In3GaAsSb3 (R3m, no. 160), (11-20) face, 6.7 Å film | DFT-PBEsol | conduction band minimum below the vacuum level 4.6 eV
Ba3Ga2Ge2 (Immm, no. 71) | r2SCAN+SOC | mean density of states in a window of roughly ±0.2 eV centred on EF 0.335 states/eV per atom